When NbVCu<sub>2</sub>Si<sub>4</sub> (P4mm) is calculated with r2SCAN, the bare intraband plasma frequency ħω_p is 1.82 eV, the unscreened plasma energy (minimum over polarisation directions) is 1.70 eV, the position of the lowest plasmon resonance is 19.91 eV, the solar absorptivity of the opaque material is 47 %, the daylight transmission at 10 nm thickness is 16 % and the width of the hyperbolic region is 0.00 eV.
We ran r2SCAN on Nb<sub>4</sub>GaSb<sub>2</sub> (I4/mcm) and found that its bare intraband plasma frequency ħω_p is 2.43 eV, its unscreened plasma energy (minimum over polarisation directions) is 1.62 eV, its position of the lowest plasmon resonance is 19.28 eV, its solar absorptivity of the opaque material is 46 %, its daylight transmission at 10 nm thickness is 21 % and its width of the hyperbolic region is 0.00 eV.